r²SCAN predicts that polar o-Hf0.5Zr0.5O2 co-doped with cation-site Al (6.25%) and anion-site Cl (3.12%) (zero stress, single Hf15Zr15Al2O62Cl2 SQS, single domain, axis 1 ∥ long axis, axis 3 ∥ P (fluorite reference)) (remark: not checked against measurements) has a stiffness coefficient C44 of 84 GPa, a stiffness coefficient C55 of 55 GPa and a stiffness coefficient C66 of 101 GPa.

r²SCAN predicts that Ta on Si's site in HfSiO4 [I41/amd] has a dNN(Ta–O) at q = +1 of 1.82 angstrom, an off-centre displacement of the Ta atom at charge +1 of 0.00 angstrom, a dNN(Ta–O) at q = 0 of 1.87 angstrom, an off-centre displacement of the Ta atom at charge 0 of 0.00 angstrom, a dNN(Ta–O) at q = -2 of 1.90 angstrom and an off-centre displacement of the Ta atom at charge -2 of 0.50 angstrom.

r2SCAN ΔSCF on r2SCAN+rVV10 geometries predicts that a C atom (in C4H13N2OSn; bonded to 3 H and N; C-N 1.48 Å; one of 2 alike) of the adsorbed product of the step O-Sn(NMe2)3* + H2O → O-Sn(NMe2)2(OH)* + HNMe2 (earlier: Sn(NMe2)4 binds at O-H and loses NMe2 as HNMe2) on amorphous InGaZnO4 with 6.9 OH groups/nm² (areal coverage of 0.86 per square nanometer) (remark: not checked against measurements; one small patch, and a learned potential made the glass; the surface is metastable, as it has a lower form; the product may have lower forms) has a C 1s core-level shift relative to C bonded to 3 H and N in gas-phase Sn(NMe2)4 of -0.81 eV, a C 1s XPS binding energy shift due to initial-state effects, relative to C attached to 3 H and N in tetrakis(dimethylamino)tin (TDMASn) vapor of 0.05 eV and a final-state (screening) part of the C 1s shift relative to C bonded to 3 H and N in gaseous Sn(NMe2)4 of -0.86 eV.

r2SCAN on HSE06 geometries gives Cd on Si's site in 4H-SiC [P63mc] (4H polytype, charge +1, spin 3/2, on the hexagonal site of Si, about C3v symmetry) a sum of C atomic spin populations of 2.67 electrons, a sum of Cd atomic spin populations of 0.21 electrons and a sum of Si atomic spin populations of 0.11 electrons.

r2SCAN ΔSCF predicts that the Cu_i–La_Hf complex in monoclinic HfO2 (charge 0, atom: O with 1 Cu at 1.96 Å, 2 Hf at 2.11 to 2.12 Å and 1 La at 2.44 Å, 2.0 Å from the defect) (remark: such values missed their lab check) has a ΔEB(O 1s) relative to the same site in the perfect lattice of 0.05 eV, an O 1s binding energy minus its site-averaged value in the defect-free lattice of -0.20 eV, an initial-state O 1s binding-energy shift with respect to the corresponding site in the pristine crystal of 0.30 eV and a final-state contribution to the O 1s core-level shift relative to the same site in the perfect crystal of -0.25 eV.

r²SCAN predicts that the Ti_Si–Mg_Si complex in beta-Si3N4 (N↑ − N↓ equivalent to 0 μB at q = 0 and 1 μB at q = -1, higher-lying local minimum at q = -1) (remark: the spin is unsure; one vibration describes it poorly; the carrier changes its orbital on the way; the carrier moves to other atoms on the way, and a lower barrier may exist; such barriers missed their lab check, and real ones can be far lower) has a classical barrier to electron trapping by the defect in charge state 0, from configuration-coordinate curves of 1.58 eV.

HSE06 ΔSCF on r2SCAN+rVV10 geometries gives an N atom (in C5H14NOSn; bonded to 2 C and Sn, and to Zn of the surface) of the adsorbed product of the step O-Sn(iPr)(NMe2)2* + H2O → O-Sn(iPr)(NMe2)(OH)* + HNMe2 (earlier: Sn(iPr)(NMe2)3 binds at O-H and loses NMe2 as HNMe2) on hydroxylated wurtzite ZnO(0001), with 5.6 bridging OH per nm² (coverage 0.92 per nm²) (remark: not checked against measurements; the slab has an unscreened polarization field; the product may have lower forms) a core-level N 1s binding-energy shift (relative to N bonded to 2 C and Sn in gaseous Sn(iPr)(NMe2)3) of -1.74 eV.

r²SCAN predicts that tetragonal (P42/nmc) Hf0.5Zr0.5O2 with Na on 6.25% of the cation sites and compensating vacancies on 4.69% of the O sites (stress-free, one quasi-random Hf15Zr15Na2O61 cell) (remark: the same calculation in r2SCAN+rVV10 missed its lab check; the tetragonal cell is distorted, and is tetragonal only on average; linear only in small fields; the atoms moved further after the cell was relaxed, which leaves some stress) has a mean static k value at fixed strain of 26.8, a smallest principal static relative permittivity, strain-clamped of 23.7, an intermediate principal component of the static permittivity tensor (clamped) of 27.5 and a highest principal static relative permittivity at constant strain of 29.2.

HSE predicts that the Sn_C–N_C complex in cubic diamond (C) (charge 0, spin 1/2, about Cs symmetry, nucleus: N with 2 C at 1.41 Å and 1 Sn at 1.85 Å, part of the defect, 2.01 Å from the atom with the most spin) has a smallest-magnitude principal value of the ¹⁴N hyperfine tensor of 119 MHz, a ¹⁴N principal hyperfine coupling constant (middle by magnitude) of 120 MHz, an A(¹⁴N) principal value (largest in magnitude) of 150 MHz and a core spin-polarisation contribution to the ¹⁴N Fermi contact term of -7.92 MHz.

TASK gives an N vacancy near the interface of SiO2 on GaN(1-100) (6.2 Å into the GaN from interface 1, at a site bonded to 4 Ga) (remark: one site in one model; shallow levels aren't counted) a charge state with minimum formation energy at the GaN VBM of 1 e and a stable defect charge state at EF = EC of GaN of -1 e.

r²SCAN predicts that an O atom (bonded to 2 Ga and 1 Zn; 3.80 Å from the defect) at an O vacancy (charge +2; the missing O was bonded to 2 In, 1 Ga and 1 Zn; nearest metals Ga at 2.0 Å, In at 2.1 Å, Zn at 2.2 Å, In at 2.2 Å and In at 3.4 Å) in amorphous InGaZnO_x (In/Ga/Zn molar ratio 3/2/1) (remark: such values missed their lab check; a learned potential made the glass) has a ¹⁷O quadrupolar coupling constant C_Q of 5.23 MHz and an EFG asymmetry parameter η of 0.22.

r2SCAN-D4//ωB97X-D3(BJ) gives the post-reaction complex of the abstraction Ti(CH3)Cl3 + SiH3 → Ti(CH3)Cl2 + SiH3Cl in the gas phase (calculated as a doublet) (remark: not checked against measurements) an enthalpy minus the summed enthalpies of the isolated reactants, all at 298 K of -41.1 kJ/mol.

r2SCAN+rVV10 gives anatase TiO2 with 1 La for Ti and 1 V for Ti in 16 formula units (lowest arrangement found, stress-free, space group P1) (remark: not checked against measurements) an average length of the bonds to titanium of 1.943 angstrom, a minimum Ti bond distance d_min of 1.762 angstrom, an ECoN(Ti) of 5.7, a largest deviation of Ti from its ideal lattice site of 0.36 angstrom, an average length of the bonds to vanadium of 1.783 angstrom and a minimum V bond distance d_min of 1.608 angstrom.

LAK on r2SCAN geometries predicts that an O atom (bonded to 1 In and 2 Ga at 1.86 to 2.06 Å) in amorphous In-Ga-O with In:Ga = 1:5 (quenched structure 3, no defects) (remark: such values missed their lab check; a learned potential made the glass) has a ¹⁷O quadrupolar coupling constant C_Q of 4.33 MHz.

RPBE//r2SCAN+rVV10 predicts that the ligand transfer F* + HCOOH → HCOO* + HF, which hands HCOO to a top Si atom (originally bonded to 3 O and 1 F) on α-cristobalite SiO2(101) with 4.9 F atoms per nm² (surface unit cell of 1.63 nm²) (remark: r2SCAN+rVV10 missed its lab check on barriers) has a forward activation barrier starting from the adsorbed reactant of 0.96 eV, an energy of the transition state relative to the isolated reactants of 1.02 eV, an activation energy of the reverse reaction, measured from the adsorbed products of 0.41 eV and a max_(i<j) (Ej − Ei) along the reaction path, including desorption of 1.02 eV.

GGA-PBEsol gives a single Mn atom adsorbed on Hf(0001) an energy in the hcp hollow less that in the fcc hollow of 0.008 eV.

r²SCAN gives the Mg_Ru + O_i defect complex in Ru [P63/mmc] (96-site cell, d_pair = 3.91 Å, 1 host neighbor in common, CN(O–Ru) = 4) a shortest oxygen-ruthenium distance of 1.88 angstrom.

r²SCAN gives a Ga atom (bonded to 4 O; 3.63 Å from the defect) at interstitial H (charge -1; as a hydroxyl; nearest metals Ga at 2.4 Å, Ga at 2.5 Å, Ga at 2.7 Å, Ga at 2.9 Å and Ga at 3.2 Å) in amorphous form of Ga2O3 (remark: such values missed their lab check; a learned potential made the glass; metals trap two of the electrons; includes a lasting rearrangement of the glass) a C_Q(⁷¹Ga) of 7.8 MHz and an EFG asymmetry parameter η of 0.62.

r²SCAN predicts that an O vacancy (charge 0) in amorphous In-Ga-O with In:Ga = 1:2 (remark: not checked against measurements; a learned potential made the glass; with the core hole its sign may differ; some sites may ionize in a larger cell; some sites include a lasting rearrangement of the glass) has an initial-state O 1s BE shift (avg. over O within 4 Å of the defect vs. same atoms without it, avg. of 33 sites) of 0.01 eV, an O 1s core-level shift ΔEB in the initial-state approximation, averaged over all O within 4 Å of the defect and referenced to those atoms without the defect (lowest value among 33 sites) of -0.24 eV, a defect-induced change in the average initial-state 1s binding energy of the same oxygen atoms within 4 Å of the defect (maximum across 33 sites) of 0.18 eV and a site-to-site 1σ variation in the initial-state O 1s CLS for 33 sites, each an average over O within 4 Å of the defect, relative to the same atoms without the defect of 0.09 eV.

HISS predicts that a Rh_Ga center in ZB GaAs (net spin moment: 0 μB for charge +2, 1 μB for charge +1) (remark: one charge would lose its carrier to a band; such values missed their lab check) has an emission linewidth at 0 K for electron capture by the +2 charge state of 0.13 eV.

LC-ωPBE-D3(BJ)/SMD//B3LYP-D4 gives Si-Si bond oxidation by H2O2 in water (silicon cluster model Si(OH)3-Si(SiH3)3) (3 extra explicit H2O, [etchant] = 1 M, multistep oxidation, not the lowest path found) (remark: this method missed its lab check) a Gibbs free energy barrier at 25 °C (largest rise from the reactants or any preceding minimum) of 117.7 kJ/mol.

LAK on r2SCAN geometries predicts that the 18 Ga atoms in amorphous InGaZnO_x (In/Ga/Zn molar ratio 2/1/1) (quenched structure 8, no defects) (remark: such values missed their lab check; a learned potential made the glass) has a mean absolute ⁷¹Ga quadrupolar coupling constant C_Q over all sites of 17.6 MHz, a mean absolute ⁷¹Ga quadrupolar coupling constant C_Q over the 11 sites coordinated by 4 O atoms of 18.5 MHz and a mean absolute ⁷¹Ga quadrupolar coupling constant C_Q over the 7 sites coordinated by 5 O atoms of 16.3 MHz.

CCSD(T)//ωB97X-D3(BJ) gives the gas-phase dissociative electron attachment e⁻ + Ni(CO)(PF3) → Ni(PF3)⁻ + CO (remark: not checked against measurements; some of this molecule's thresholds have a large triples correction; spin-contaminated) a thermodynamic threshold energy at 0 K of 1.17 eV.

HSE gives an O vacancy with added N near the interface of amorphous SiO2 on amorphous InGaZnO4 (3.1 Å into the amorphous InGaZnO4 from interface 2) (remark: one site in one model) a total spin magnetisation in charge state +3 of 2 μB, a length of the shortest bond formed by the N atom, with O, charge state +3 of 1.231 angstrom, an IAO charge on the nitrogen atom (q = +3) of -0.23 e and a highest Hirshfeld atomic spin density, on N, q = +3 of 0.99 μB.